First-principles data

Li31ZnO(CN2)15(OH) in Cm was studied in r2SCAN+rVV10, where its cell volume per atom equals 12 Å³ per atom.